Calculated properties

Si at the fcc Al Σ5 (210)[001] symmetric tilt GB, Al substitutional site, 2.0 Å off the boundary plane, 1 solute/0.89 nm²; r2SCAN (remark: this method missed its lab check); segregation energy from a substitutional site in bulk Al (negative if bound): -0.14 eV